Simulation summary

ordered CsSnBr1.25Cl1.75 [Pm]
functional: PET-OMAD-S+D3(BJ) (machine-learned potential)
remark: doubtful: the cell and its end members may not have kept one structure
energy of mixing from CsSnBr3 and CsSnCl3 in the Pnma structure: 5.458 meV/atom

ordered CsSnBr0.25Cl2.75 [Pm]
functional: r2SCAN+D3(BJ)
remark: doubtful: it includes the strain energy of another functional's geometry
energy of mixing from CsSnBr3 and CsSnCl3 in the Pnma structure: -0.769 meV/atom

ordered CsSnBr2.5Cl0.5 [Pmc21]
functional: rev-vdW-DF2
remark: doubtful: the cell and its end members may not have kept one structure
energy of mixing from CsSnBr3 and CsSnCl3 in the Pnma structure: 4.006 meV/atom